Calculated properties

Sb2CrS6 [C2/m], sheet, 1 layer by DFT (LDA) → work function Φ 5.6 eV
tetragonal Ga₄SrY [I4̄m2], (100) surface plane, 6.3 Å thick layer by r2SCAN+SOC → work function Φ 3.6 eV
cubic HgYb [Pm3̄m], (110) surface plane, 15.6 Å thick layer by r2SCAN+SOC → work function Φ 3.4 eV
BaPtBi3 [Pmn21], (010) surface, 19.6 Å film by DFT-PBEsol → work function Φ 3.2 eV
Nb₃Ti₃Zr, (001) surface slab, roughly 15 angstroms thick, using the ordered phase's crystallographic axes by DFT-PBEsol → work function Φ 3.4 eV
TaPtAl [F-43m], (110) surface, 14.9 Å film by DFT-r2SCAN → work function Φ 4.3 eV
orthorhombic Ga₂IrZr [Cmcm], (001) surface plane, 12.8 Å thick layer by r2SCAN+rVV10 → work function Φ 4.4 eV
hexagonal CoLaZn [P6̄2m], (101̄0) surface plane, 12.1 Å thick layer by DFT-HSE06 → work function Φ 2.8 eV
tetragonal BCoMg [P4/nmm], (101) surface plane, 11.9 Å thick layer by DFT-PBEsol → work function Φ 4.8 eV
tetragonal Ir₂NiO₆ [P4₂/mnm], (001) surface plane, 13.9 Å thick layer by BEEF-vdW → work function Φ 6.2 eV
orthorhombic CoNiSi [Pnma], (110) surface plane, 5.9 Å thick layer by HSE03 → work function Φ 4.6 eV
FeCo3Ni2 [P3m1], (11-20) surface, 3.7 Å film by DFT-HSE06 (remark: doubtful) → work function Φ 4.1 eV